Mn$_2$Ga$_5$ (space group P4/mbm, no. 127), 300 K / r2SCAN / median free path (heat carriers): 8.6 nm / median speed (heat carriers): 2.0 km/s / median lifetime (heat carriers): 4.2 ps
NdTeF (space group P4/nmm, no. 129), 300 K / r2SCAN / frequency below which heat is carried (50%): 62 cm-1 / frequency below which heat is carried (90%): 130 cm-1